Simulation summary

α-cristobalite SiO2(101) with 4.9 single silanols per nm², reaction O-Si(OEt)3* + O3 → O-Si(OEt)2(OCHMe-OOOH)* (oxidant's insertion; following O-H* + Si(OEt)4 → O-Si(OEt)3* + EtOH; the grafted Si is bonded to one O of the surface), 1.63 nm² cell by r2SCAN+rVV10 (remark: not checked against measurements) => adsorption energy before reaction (negative if bound) -0.35 eV, energy of the product relative to the separated reactants -2.59 eV
amorphous Al2O3 with 7.2 F per nm², ligand transfer F* + AlCl2(CH3) → Cl* + AlFCl(CH3), which hands Cl to a top Al atom (originally bonded to 2 O and 2 F), 1.11 nm² cell by rev-vdW-DF2//r2SCAN+rVV10 (remark: not checked against measurements; one patch of a glass that a learned potential made; the surface is metastable, as it has a lower form) => adsorption energy before reaction (negative if bound) -1.66 eV, ΔE<sub>rxn</sub> (separated reactants → separated products) -0.02 eV, energy change from the separated reactants to the products as adsorbed, desorption not included -1.25 eV, ΔE<sub>des</sub> of the gaseous product 1.24 eV
otherwise H-terminated 4H-SiC(0001) with bilayer steps, reaction H(g) + NH2* → NH* + H2(g) (abstraction by a radical) at a surface C atom at a step's edge, with an H-terminated C neighbour, 2.62 nm² supercell by HSE06-D3(BJ)//r2SCAN+rVV10 (remark: not checked against measurements) => adsorption energy before reaction (negative if bound) -0.05 eV, E<sub>rxn</sub> with the gaseous product still adsorbed, relative to the separated reactants -0.53 eV, energy of desorption of the gaseous product 0.08 eV
bare Si(100) slab with p(2×2) dimer buckling, etch step CF3I(g) → CF3 (on 1 Si) + I (on 1 Si) (CF3I breaking its C-I bond), periodic slab with a lateral area of 1.18 nm² by rev-vdW-DF2//r2SCAN+rVV10 (remark: not checked against measurements) => reactant adsorption energy (negative if bound) -0.73 eV, E(product) − E(separated reactants) -2.98 eV, ΔE of the same dissociation, separated reactants to lowest-energy product found, bonding not necessarily as in the equation -3.33 eV
H-terminated Ge(110), reaction GeH3SiH3(g) + H* → GeH3* + SiH4(g) (exchange with a surface group; the molecule's Ge atom gives one of its own H atoms to the leaving group, and takes the surface's) at a surface Ge atom, 1.36 nm² slab cell by rev-vdW-DF2//r2SCAN+rVV10 (remark: not checked against measurements) => adsorption energy before reaction (negative if bound) -0.23 eV, ΔE<sub>rxn</sub> from the separated reactants to the separated products -0.37 eV, E<sub>rxn</sub> with the gaseous product still adsorbed, relative to the separated reactants -0.52 eV, energy of desorption of the gaseous product 0.15 eV
GaN(0001), with three Cl for every four top Ga atoms, ligand transfer Cl* + HCOOH → HCOO* + HCl, which hands HCOO to a top Ga atom (originally bonded to 3 N and 2 Cl), 1.05 nm² cell by HSE06-D3(BJ)//r2SCAN+rVV10 (remark: not checked against measurements; the polar slab has an unscreened field) => adsorption energy before reaction (negative if bound) -0.76 eV, ΔE<sub>rxn</sub> (separated reactants → separated products, lowest-energy surface configuration found) -0.52 eV
β-Si<sub>3</sub>N<sub>4</sub>(0001) with NH<sub>2</sub> at 6.0 × 10¹⁴ cm⁻² and NH at 6.0 × 10¹⁴ cm⁻², reaction Si-N-H* + AlMe3 → Si-N-AlMe2* + CH4 (next cycle's ligand exchange; following N-H* + SiCl4 → N-SiCl3* + HCl and then N-SiCl3* + NH3 → N-SiCl2(NH2)* + HCl and then N-SiCl2(NH2)* + NH3 → N-SiCl(NH2)2* + HCl and then N-SiCl(NH2)2* + NH3 → N-Si(NH2)3* + HCl; the grafted Si is bonded to one NH of the surface), periodic cell with a 1.50 nm² cross section by HSE06-D3(BJ)//r2SCAN+rVV10 (remark: not checked against measurements) => reactant adsorption energy (negative if bound) -1.61 eV, ΔE<sub>rxn</sub> (separated reactants → separated products) -2.07 eV, energy of reaction ΔE<sub>r</sub> at the most favourable site studied (reactants and products both separated) -2.35 eV, net energy change for adsorption plus surface reaction, starting from separated reactants and excluding product desorption -2.19 eV, volatile by-product desorption energy 0.12 eV
hydroxylated monoclinic HfO2(-111), with 2.3 terminal OH and 2.3 bridging OH per nm², reaction O-H* + GeF4 → O-GeF3* + HF (first ligand exchange), 1.31 nm² cell by r2SCAN+rVV10 (remark: not checked against measurements; other bonds change too) => reactant adsorption energy (negative if bound) -3.27 eV
Ru(0001) with a 0.25 ML p(2×2) O overlayer in hcp hollow sites, reaction Si2Cl6 → SiCl3* + SiCl3* (dissociative adsorption; SiCl3 = trichlorosilyl), 1.01 nm² slab cell by RPBE//r2SCAN+rVV10 (remark: not checked against measurements; a more strongly bound state lies off this path) => adsorption energy before reaction (negative if bound) 0.76 eV
amorphous Si<sub>2</sub>N<sub>2</sub>O terminated with 1.7 NH<sub>2</sub>, 3.4 OH and 3.4 NH groups per nm², etch step (*NH)(*O)SiF2 + H2O(g) → (*O)SiF2(OH) + *NH2 (H2O breaking the Si-N back bond; once the site has reacted with 1 HF), at the Si initially bonded to F at 1.58 and 1.60 Å, O at 1.62 Å and N at 1.68 Å, breaking its 1.68 Å bond, 1.18 nm² cell by RPBE//r2SCAN+rVV10 (remark: not checked against measurements; one patch of a glass that a learned potential made; one site of one small amorphous model; the surface is metastable, as it has a lower form) => reactant adsorption energy (negative if bound) -0.25 eV
Si<sub>0.5</sub>Ge<sub>0.5</sub>(100)-(2×1) with one Cl per dimer atom, etch step H(g) → H (on the site's own Ge), with the surface's Ge-Si and Ge-Cl parted, and Si-Cl formed (the first reaction of H• near the Ge-Si back bond of (*Si)GeCl3; once the site has reacted with 2 Cl2), bonded neighbors of one Ge in the initial state: Cl (2.17 Å), Cl (2.17 Å), Cl (2.17 Å), Si (2.52 Å), lateral cell area 1.22 nm² by HSE06-D3(BJ)//r2SCAN+rVV10 with a ωB97M-V cluster correction (remark: not checked against measurements; includes the strain of a crowded layer; one random arrangement of the alloy) => adsorption energy before reaction (negative if bound) 0.04 eV
otherwise adsorbate-free InN(10-10) surface, reaction H2O(g) + H* → OH* + H2(g) (exchange with a surface group; the molecule's H atom bonds to the surface group's H atom, and the rest of the molecule stays on the surface) at a surface In atom, 1.61 nm² slab cell by HSE06-D3(BJ)//r2SCAN+rVV10 (remark: not checked against measurements) => adsorption energy before reaction (negative if bound) -0.87 eV, ΔE<sub>rxn</sub> from the separated reactants to the separated products -0.14 eV, E<sub>rxn</sub> with the gaseous product still adsorbed, relative to the separated reactants -0.25 eV, energy of desorption of the gaseous product 0.11 eV
LaF3(0001), ligand transfer F* + SiI4 → I* + SiFI3, which hands I to a top La atom (originally bonded to 9 F), 1.33 nm² cell by ωB97M-V//r2SCAN+rVV10 (remark: not checked against measurements) => adsorption energy before reaction (negative if bound) -0.84 eV
clean rutile SnO<sub>2</sub>(110) surface, etch step NF3(g) → 2 F (each on 1 Sn) + NF (on 1 O) (NF3 breaking its N-F bond), periodic slab with a lateral area of 1.29 nm² by RPBE//r2SCAN+rVV10 (remark: not checked against measurements; sensitive to the slab's thickness) => reactant adsorption energy (negative if bound) 0.15 eV, E(product) − E(separated reactants) -2.63 eV
bare TiN(100), reaction SiH3(NiPr2) → SiH3* + NiPr2* (dissociative adsorption), 1.16 nm² cell by rev-vdW-DF2//r2SCAN+rVV10 (remark: not checked against measurements; its electronic state is in doubt) => adsorption energy before reaction (negative if bound) -1.34 eV, energy of the product relative to the separated reactants -0.08 eV
θ-TaN(0001), with a full layer of NH in the places of the next N, reaction N-H* + Ta(NtBu)(NEtMe)3 → N-Ta(NtBu)(NEtMe)2* + HNEtMe (first ligand exchange), 0.89 nm² cell by rev-vdW-DF2//r2SCAN+rVV10 (remark: not checked against measurements; its electronic state is in doubt) => adsorption energy before reaction (negative if bound) -1.11 eV, ΔE<sub>rxn</sub> from the separated reactants to the separated products -0.14 eV, energy of reaction from isolated reactants to isolated products, at the best site identified -1.04 eV, E<sub>rxn</sub> with the gaseous product still adsorbed, relative to the separated reactants -0.01 eV
AlN (10-10) surface, OH:Al = 1:1 and H:N = 1:1 in the top layer, OH on Al and H on N, reaction O-H* + Ti(NMe2)4 → O-Ti(NMe2)3* + HNMe2 (first ligand exchange), 0.93 nm² slab cell by rev-vdW-DF2//r2SCAN+rVV10 (remark: not checked against measurements) => adsorption energy before reaction (negative if bound) -0.82 eV